We ran DFT (r2SCAN) on O vacancy decorated with 2 H atoms near the amorphous HfO$_2$/amorphous SiO$_2$ interface (0.3 Å from interface 1 on the amorphous HfO$_2$ side) (remark: one site in one model; the passivant doesn't stay bonded at the defect; a nearby site is lower; a lower state of another sort isn't counted; an unsure charge correction; the same calculation in HSE06 missed its lab check) and found that its +4/+2 trap level above the valence band edge of amorphous HfO$_2$ is 1.53 eV.